Computed values

When tetragonal HfTi4Bi4 (I4/m) is calculated with r²SCAN, the saturation magnetisation μ_0M_s is 0.24 T and the Fermi-level spin polarization is 38 %. When rhombohedral Ta2VSe4S2 (R3m) is calculated with r2SCAN+rVV10, the saturation magnetisation μ_0M_s is 0.16 T and the Fermi-level spin polarization is -1 %. We ran r²SCAN on Cs2YbF5 (C2/m) and found that its saturation magnetisation μ_0M_s is 0.070 T. When cubic NbCo4Zn (F-43m) is calculated with r²SCAN, the saturation magnetisation μ_0M_s is 0.84 T and the Fermi-level spin polarization is -45 %. We ran r²SCAN on tetragonal Ni5Zn4 (I4/mmm) and found that its saturation magnetisation μ_0M_s is 0.067 T and its Fermi-level spin polarization is -28 %. We ran r2SCAN+rVV10 on C16H20CuN4O6 (P-1) and found that its saturation magnetisation μ_0M_s is 0.028 T. When Rb3RuO5 (P3121) is calculated with r²SCAN, the saturation magnetisation μ_0M_s is 0.022 T. When monoclinic Ba4LuPt3O12 (C2/m) is calculated with r²SCAN, the saturation magnetisation μ_0M_s is 0.038 T and the Fermi-level spin polarization is -68 %. When tetragonal FePdAgAu (P4mm) is calculated with r²SCAN, the saturation magnetisation μ_0M_s is 0.65 T and the Fermi-level spin polarization is -56 %. We ran r²SCAN on GdLuS3 (Cmcm) and found that its saturation magnetisation μ_0M_s is 0.73 T. We ran r2SCAN+rVV10 on monoclinic Rb3MnNp2Te6 (C2/m) and found that its saturation magnetisation μ_0M_s is 0.32 T and its Fermi-level spin polarization is 100 %. We ran r2SCAN+rVV10 on cubic Fr2RbAmCl6 (Fm-3m) and found that its saturation magnetisation μ_0M_s is 0.19 T. When trigonal Ca9Sn3N2 (P-3m1) is calculated with r²SCAN, the saturation magnetisation μ_0M_s is 0.031 T and the Fermi-level spin polarization is 8 %. When cubic Ba2YPtO6 (Fm-3m) is calculated with r²SCAN, the saturation magnetisation μ_0M_s is 0.080 T and the Fermi-level spin polarization is -97 %. We ran r²SCAN on monoclinic La5CoGa (C2/c) and found that its saturation magnetisation μ_0M_s is 0.012 T and its Fermi-level spin polarization is 2 %. We ran r2SCAN+U on hexagonal Mn3SbO8 (P6_3mc) and found that its saturation magnetisation μ_0M_s is 0.87 T and its Fermi-level spin polarization is 100 %. We ran r2SCAN+U on trigonal BaYPuO6 (P-31c) and found that its saturation magnetisation μ_0M_s is 0.074 T. When orthorhombic Ta6MnFe5 (Immm) is calculated with r²SCAN, the saturation magnetisation μ_0M_s is 0.33 T and the Fermi-level spin polarization is 67 %. When hexagonal Hf3CoGa3Ge2 (P-62m) is calculated with r²SCAN, the saturation magnetisation μ_0M_s is 0.11 T and the Fermi-level spin polarization is -3 %. When rhombohedral GeNb3(PO4)6 (R3) is calculated with r²SCAN, the saturation magnetisation μ_0M_s is 0.025 T. When Zr2Mn3Ge (C2/m) is calculated with r²SCAN, the saturation magnetisation μ_0M_s is 0.20 T and the Fermi-level spin polarization is -18 %. We ran r2SCAN+rVV10 on BaYbPBr (R3m) and found that its saturation magnetisation μ_0M_s is 0.007 T and its Fermi-level spin polarization is -80 %. We ran r²SCAN on orthorhombic FeNi5Al6 (Cmmm) and found that its saturation magnetisation μ_0M_s is 0.14 T and its Fermi-level spin polarization is 8 %. When tetragonal NbVCo2 (P4/mmm) is calculated with r²SCAN, the saturation magnetisation μ_0M_s is 0.84 T and the Fermi-level spin polarization is 45 %.